First-principles data

[r²SCAN on HSE06 geometries] 3C-silicon carbide (F-43m, #216), copper dopant on a silicon site (CuSi), 3C polytype, charge +1, spin 1, about C3v symmetry, nucleus: C with 4 Si at 1.88 to 1.89 Å, 4.76 Å from the atom with the most spin, mean of 6 alike (remark: in a test radical the isotropic part was over 25% off the all-electron value): A_iso(¹³C) = 6.82 MHz, dipolar ¹³C hyperfine coupling constant T (A∥ = a_iso + 2T) = 2.30 MHz